First-principles data

A surface Co atom (bonded to 7 Si, and to O of the adsorbate; 0.5 Å below the adsorbate-free surface's top heavy atom; one of 2 alike) beside intact adsorbed O3 on uncovered (111) face of CoSi2 with a terminal silicon–cobalt–silicon trilayer (adsorption density 0.91 nm⁻²) was studied in r2SCAN on r2SCAN+rVV10 geometries (remark: at best metastable, as a reacted form is lower), where its Co Bader charge (ground state) equals -0.65 e and its Bader charge on core-ionised Co, counting the hole's positive charge equals -0.44 e.

the loss of O⁻ from SeO2 on gas-phase electron attachment to leave neutral SeO was studied in B2GP-PLYP-D3(BJ)//ωB97X-D3(BJ) (remark: not checked against measurements), where its 0 K thermochemical limit for the reaction equals 2.71 eV.

The reaction Hf(MeCp)2Me(OMe) → C14H19HfO* + H* (by C-H scission; Hf(MeCp)2Me(OMe) = methoxo(methyl)bis(methylcyclopentadienyl)hafnium) at a full inhibitor layer of pyridine (bound by pyridine → pyridine*; 2.5 per nm²), less one molecule per cell, on Ru(0001) (clean surface) (A = 1.57 nm² per cell) was studied in r2SCAN+rVV10 (remark: not checked against measurements; an unconfirmed saddle), where its ΔE‡ relative to the separated reactants equals -1.28 eV, its transition-state energy relative to the adsorbed state equals 0.25 eV and its ΔE_TS = E_TS(with inhibitor) − E_TS(without inhibitor), best site on each surface equals 1.05 eV.

Within HSE06 on r2SCAN geometries, an O atom (neighbours Zn at 1.88 Å (which has 3 O), Zn at 1.89 Å (4 O), In at 2.04 Å (5 O); 2.84 Å from the defect) at an O vacancy (charge +1; the missing O was bonded to 4 Zn; nearest metals Zn at 1.8 Å, Zn at 2.1 Å, Zn at 2.7 Å, Zn at 2.8 Å and Ga at 3.5 Å) in amorphous In-Ga-Zn oxide (In:Ga:Zn = 1:3:6) (remark: a learned potential made the glass; this form is never the stable one in HSE06) is found to have a s-orbital spin population in the atom's PAW sphere of 0.005 electrons and an on-site p spin magnetisation within the PAW radius of 0.030 electrons.

the gas-phase dissociative electron attachment e⁻ + Rh(iPr-amd) → Rh⁻ + iPr-amd (iPr-amd: N,N'-diisopropylacetamidinato) was studied in r2SCAN-D4//ωB97X-D3(BJ) (remark: not checked against measurements; a ground state's spin is unsure; an atom's spin-orbit lowering may be too small), where its 0 K thermochemical limit for the reaction equals 1.97 eV.

Within PBE0-D3(BJ), the gas-phase reaction TaCl4(OEt) → TaCl3(OEt) + Cl is found to have a bond dissociation energy at 298 K (as an enthalpy) of 378.3 kJ mol⁻¹ and an entropy of reaction at 298 K and 1 bar of 141 J/(mol K).

the elementary step CH3NHCH2* → CH3NHCH* + H* on the Ni-terminated (100) surface of δ-Ni2Si (axes b < a < c) was studied in harmonic transition-state theory on optB88-vdW//rev-vdW-DF2 (remark: the same calculation in rev-vdW-DF2 missed its lab check on barriers), where its log₁₀ of the forward rate constant k_f (s⁻¹) at 200 °C equals 5.6, its log₁₀ of the forward rate constant k_f (s⁻¹) at 300 °C equals 7.0, its log₁₀ of the forward rate constant k_f (s⁻¹) at 400 °C equals 8.0 and its log10 of the site-normalized backward rate constant in s⁻¹ at unit coverages, 300 °C equals 9.2.

Ni at the Hf position in monoclinic HfO2 (charge +2, spin 1, about C1 symmetry, nucleus: O with 3 Hf at 2.02 to 2.18 Å, 2.76 Å from the atom with the most spin) was studied in PBEsol on HSE06 geometries (remark: a lower, rearranged state exists), where its Fermi contact hyperfine coupling a_iso of ¹⁷O equals -3.34 MHz, its ¹⁷O dipolar hyperfine coupling T (A∥ = a_iso + 2T) equals -6.59 MHz and its Voronoi atomic spin population ρ equals 0.086 electrons.

Within binary-encounter-Bethe (BEB) theory on Hartree-Fock orbitals with an ωB97M-V threshold, gaseous IrHF2 (name: difluorohydridoiridium) (remark: not checked against measurements; Hartree-Fock's electronic state may differ from DFT's) is found to have an electron collisional ionisation rate coefficient in a Maxwellian plasma with kT_e = 2 eV of 6.3e-17 m³/s, an electron collisional ionisation rate coefficient in a Maxwellian plasma with kT_e = 3 eV of 6.6e-16 m³/s, an electron collisional ionisation rate coefficient in a Maxwellian plasma with kT_e = 5 eV of 5.5e-15 m³/s and an electron collisional ionisation rate coefficient in a Maxwellian plasma with kT_e = 10 eV of 3.6e-14 m³/s.

WHF⁺ formation from gaseous WH2F⁺ by neutral loss of H was studied in ωB97M-V//ωB97X-D3(BJ) (remark: not checked against measurements), where its ΔE_diss(0 K) equals 2.83 eV.

The reaction Y* + 3 F* + 3 Si(CH3)3(OCH3)(g) → Y vacancy + Y(OCH3)3(g) + 3 SiF(CH3)3(g) at a top Y atom (originally bonded to 8 F) on (010) YF3 surface (surface area of 1.66 nm² per cell) was studied in rev-vdW-DF2//r2SCAN+rVV10 (remark: r2SCAN+rVV10 missed its lab check on which materials etch), where its overall reaction energy per removed atom equals 5.78 eV.

A substitutional Rh impurity in Si (in the q = +1 charge state) was studied in DFT-r2SCAN, where its d(Rh–Si) for the 4 closest Si atoms equals 2.33 Å and its spring constant along the Rh–Si axis for each of the 4 nearest Si atoms equals 8.2 eV/Å².